{"compound": "Hf3Zr", "space_group": "P63/mmc", "method": "r2SCAN meta-GGA", "reflectance (450 nm) [%]": 58, "reflectance (550 nm) [%]": 60, "reflectance (633 nm) [%]": 55, "reflectance (650 nm) [%]": 55}
{"compound": "Ag3SeS", "space_group": "P-1", "method": "r2SCAN meta-GGA", "plasma frequency [eV]": 4.42, "rms Fermi velocity [×10⁵ m/s]": 8.82, "resistivity times mean free path [×10⁻¹⁶ Ω m²]": 22.2, "lowest plasma frequency [eV]": 0.62, "highest plasma frequency [eV]": 5.45, "resistivity times mean free path along best axis [×10⁻¹⁶ Ω m²]": 14.7}
{"compound": "Ni23B6", "space_group": "Fm-3m", "method": "r2SCAN meta-GGA", "net moment [μB per atom]": 0.00}
{"compound": "ordered SrIn0.5Ga0.5", "space_group": "P4/mmm", "method": "r2SCAN meta-GGA", "electrons per atom (filled shells, In 5s)": 1.6, "band centre from the Fermi level (filled shells, In 5s) [eV]": -5.24, "electrons per atom (filled shells, In 5p)": 2.7, "band centre from the Fermi level (filled shells, In 5p) [eV]": -1.31, "electrons per atom (filled shells, Ga 4s)": 1.7, "band centre from the Fermi level (filled shells, Ga 4s) [eV]": -5.68}
{"compound": "dihafnium silicide", "space_group": "P-62m", "method": "r2SCAN meta-GGA", "interband ε2 (3 eV)": 9.6, "interband ε2 (5 eV)": 8.4}
{"compound": "Ta2CoIr5", "space_group": "Amm2", "method": "r2SCAN meta-GGA", "elastic constant (C11) [GPa]": 621, "elastic constant (C12) [GPa]": 164, "elastic constant (C13) [GPa]": 192, "elastic constant (C22) [GPa]": 590, "elastic constant (C23) [GPa]": 193, "elastic constant (C33) [GPa]": 573}
{"compound": "Ti5P2", "space_group": "C2/c", "method": "r2SCAN meta-GGA", "resistivity times mean free path along worst axis [×10⁻¹⁶ Ω m²]": 24.7}
{"compound": "NiS6F2", "space_group": "C2/m", "method": "r²SCAN+rVV10", "mean electron mass [electron masses]": 1.40}
{"compound": "La5As4Te", "space_group": "Immm", "method": "r²SCAN+rVV10", "band centre from the Fermi level (filled shells, As 4p) [eV]": -2.28, "electrons per atom (filled shells, Te 5s)": 1.6, "band centre from the Fermi level (filled shells, Te 5s) [eV]": -11.93, "electrons per atom (filled shells, Te 5p)": 4.4, "band centre from the Fermi level (filled shells, Te 5p) [eV]": -3.69}
{"compound": "K3AgS2O8", "space_group": "P-3m1", "method": "HSE06 hybrid DFT", "calculated band gap [eV]": 5.57}
{"compound": "CeBa2Br8", "space_group": "C2/m", "method": "r2SCAN meta-GGA", "r2SCAN gap without the coupling [eV]": 1.04}
{"compound": "Zr8C3P2N3", "space_group": "P-3m1", "method": "r2SCAN meta-GGA", "volume [Å³ per atom]": 14.0}